DFT results

Crystal  System  Method  Remark  Gallium-69 hyperfine parameter along the principal axis of weakest coupling [MHz]  Gallium-69 hyperfine parameter along the principal axis of second-strongest coupling [MHz]  Largest-magnitude principal value of the ⁶⁹Ga hyperfine tensor [MHz]
β-Ga₂O₃  Ge-for-Ga substitution paired with a Ga vacancy, charge -1, spin 1/2, on the Ga site with 4 O at a mean 1.84 Å and the Ga site with 4 O at a mean 1.84 Å, about Cs symmetry, nucleus: Ga with 6 O at 1.91 to 2.05 Å, 2.05 Å from the atom with the most spin, mean of 2 alike  HSE06  this charge is never the stable one; the isotropic part lacks core polarization  -81.9  -85.5  -86.1